Computed values

DFT (r2SCAN) predicts that ScBiS3 (space group R3c, No. 161) has an electron effective mass of 1.00 m_e. r2SCAN+rVV10 gives C26H30Cl2F2N4O2Pd (space group P-1, No. 2) an electron effective mass of 12.00 m_e. r2SCAN+U predicts that V4CaO6 (space group P21/m, No. 11) has an electron effective mass of 3.00 m_e. r2SCAN+U+rVV10 gives Mn(N2H5)Cl3·2H2O (space group P21/c) an electron effective mass of 0.62 m_e. r2SCAN+U gives CoNa2KO4 (space group I-42m, No. 121) an electron effective mass of 26.00 m_e. DFT (r2SCAN) predicts that SmNd2Rb3O6 (space group C2/m, No. 12) has an electron effective mass of 0.62 m_e. DFT (r2SCAN) predicts that ScBa2HO3 (space group I4mm, No. 107) has an electron effective mass of 0.71 m_e. DFT (r2SCAN) predicts that BeNd2BaO5 (space group P21/c, No. 14) has an electron effective mass of 1.30 m_e.